Crystal  Case  Method  Remark  Harmonic wavenumber [cm-1]
otherwise H-terminated Si(001)-2×1  band of the wag of SiH2 bonded to C and Cl (one mode per cell) at the reacting site after the step SiH2Cl2(g) → SiH2Cl* + Cl* (at the two atoms of one dimer (bare Si and bare C)), 2.4 nm² cell  GGA-PBEsol  the product may have lower forms  833
amorphous SiO₂ with a surface OH density of 4.1 nm⁻²  gain peak (mostly the antisymmetric Si-O stretch of O bonded to two Si) in the infrared difference spectrum (after less before, reacting groups only, field normal to the surface, 20 cm-1 line width) of the step O-SiHCl2* + H2O → O-SiHCl(OH)* + HCl (earlier: SiHCl3 binds at O-H and loses Cl as HCl), 1.5 nm² cell  r2SCAN+rVV10  such values missed their lab check in r2SCAN+rVV10; one small patch, and a learned potential made the glass; the product may have lower forms  1113